SrMg₁₄CoO₁₆ (space group Pmmm) by r2SCAN+U => average partial charge on strontium by Bader partitioning 1.46 e, average partial charge on magnesium by Bader partitioning 1.74 e, average partial charge on cobalt by Bader partitioning 1.31 e, average partial charge on oxygen by Bader partitioning -1.70 e
CaBiO(PO4) (space group P-1) by r2SCAN shifted to the HSE06 gap => static index of refraction (electronic only) 1.88, high-frequency dielectric constant 3.52, refractive index n (λ = 589 nm) 1.91, double refraction at long wavelengths 0.052, Δn at 589 nm 0.059, Abbe number (νd) 34
K₂Os₃WO₁₂ (space group Cm) by r2SCAN meta-GGA => theoretical minimum direct band gap 0.31 eV, theoretical fundamental gap including spin–orbit effects 0.10 eV
LaUPu2O8 (space group Pmmm) by r2SCAN+U => average QTAIM atomic volume of La 17.1 Å³, average QTAIM atomic volume of U 14.8 Å³, average QTAIM atomic volume of Pu 15.6 Å³, average QTAIM atomic volume of O 12.5 Å³